DFT results

AuGeS (space group No. 38)
functional: r2SCAN
zz component of the Ge electric-field-gradient tensor in its principal axis system: 7.65 ×10²¹ V/m²
asymmetry parameter of the electric field gradient at Ge: 0.82
absolute value of eQV_zz/h at the germanium nucleus: 36.2 MHz
frequency of the uppermost Ge NQR line: 5.70 MHz
zz component of the S electric-field-gradient tensor in its principal axis system: -7.37 ×10²¹ V/m²
asymmetry parameter of the electric field gradient at S: 0.48

Sc6MgTe2 (space group No. 189)
functional: r2SCAN
average QTAIM atomic volume of Sc: 17.2 Å^3
average QTAIM atomic volume of Mg: 31.5 Å^3
average QTAIM atomic volume of Te: 38.0 Å^3